DFT results

Within DFT-r2SCAN, tetragonal Ba₂TaO₄ [I4/mmm] is found to have a magnitude of the Ta quadrupole coupling constant of 634 MHz and a highest Ta NQR frequency of 136 MHz.
Within DFT-r2SCAN, tetragonal VNiRhGa [I4̄m2] is found to have a magnitude of the Ni quadrupole coupling constant of 3.86 MHz, a highest Ni NQR frequency of 1.93 MHz, a rhodium electric field gradient (V_zz) of -1.26 ×10²¹ V/m², a rhodium electric field gradient (EFG) asymmetry parameter of 0.00, a gallium electric field gradient (V_zz) of 2.48 ×10²¹ V/m² and a gallium electric field gradient (EFG) asymmetry parameter of 0.00.
Within DFT-r2SCAN, rhombohedral BaRhPd₂Ga₄ [R3̄m] is found to have a magnitude of the Pd quadrupole coupling constant of 15.9 MHz and a highest Pd NQR frequency of 4.78 MHz.
tetragonal HfZrCu₂Ge₄ [P4mm] was studied in DFT-r2SCAN, where its magnitude of the Zr quadrupole coupling constant equals 0.793 MHz, its highest Zr NQR frequency equals 0.238 MHz, its copper electric field gradient (V_zz) equals 1.08 ×10²¹ V/m², its copper electric field gradient (EFG) asymmetry parameter equals 0.06, its magnitude of the Cu quadrupole coupling constant equals 5.72 MHz and its highest Cu NQR frequency equals 2.86 MHz.
Within DFT-r2SCAN, orthorhombic CrNiRhPt [Pmmm] is found to have a magnitude of the Ni quadrupole coupling constant of 5.73 MHz, a highest Ni NQR frequency of 2.88 MHz, a rhodium electric field gradient (V_zz) of 3.33 ×10²¹ V/m² and a rhodium electric field gradient (EFG) asymmetry parameter of 0.93.
Within DFT-r2SCAN, LaMgB [Cmcm] is found to have a magnitude of the Mg quadrupole coupling constant of 1.74 MHz, a highest Mg NQR frequency of 0.499 MHz, a boron electric field gradient (V_zz) of -1.66 ×10²¹ V/m², a boron electric field gradient (EFG) asymmetry parameter of 0.01, a magnitude of the B quadrupole coupling constant of 1.63 MHz and a highest B NQR frequency of 0.816 MHz.
tetragonal TiPd₉Sb₂ [P4/mmm] was studied in DFT-r2SCAN, where its magnitude of the Sb quadrupole coupling constant equals 27.0 MHz and its highest Sb NQR frequency equals 8.10 MHz.
monoclinic C₁₄H₁₀MnN₆Ni [C2/m] was studied in r²SCAN+rVV10, where its magnitude of the Ni quadrupole coupling constant equals 14.6 MHz and its highest Ni NQR frequency equals 7.29 MHz.
Within DFT-r2SCAN, Mg6Ga8Al [R-3] is found to have a magnitude of the Al quadrupole coupling constant of 5.03 MHz and a highest Al NQR frequency of 1.51 MHz.
zircon-type PrCrO₄ was studied in r²SCAN+U, where its magnitude of the O quadrupole coupling constant equals 3.18 MHz and its highest O NQR frequency equals 0.882 MHz.
Within r²SCAN+U, rhombohedral RbCr(CO₃)₂ [R3̄] is found to have a magnitude of the O quadrupole coupling constant of 7.86 MHz and a highest O NQR frequency of 2.10 MHz.
orthorhombic KLi₂As [Pmmn] was studied in DFT-r2SCAN, where its magnitude of the Li quadrupole coupling constant equals 0.293 MHz, its highest Li NQR frequency equals 0.146 MHz, its arsenic electric field gradient (V_zz) equals 6.33 ×10²¹ V/m², its arsenic electric field gradient (EFG) asymmetry parameter equals 0.48, its magnitude of the As quadrupole coupling constant equals 47.6 MHz and its highest As NQR frequency equals 24.7 MHz.